First-principles data

PBEsol ΔSCF on r2SCAN+rVV10 geometries run on pristine monoclinic HfO2(001), surface Hf atom (bonded to 4 O, and to 3 F of the adsorbate; 0.8 Å below the adsorbate-free surface's top heavy atom) beside reacted MoF6 (split into F4Mo (on Hf and O) and 2 × F (on Hf)), adsorption density 0.95 nm⁻² (remark: its lab check passed, but had no case like this; the surface is metastable, as it has a lower form; its calibration, in a metal, may not carry over; other products may be lower; less sure for a transition metal in a compound) finished: Hf 4f7/2 core-level binding energy (CLBE, from the surface's pre-adsorption vacuum level, aligned to one measured peak) = 22.06 eV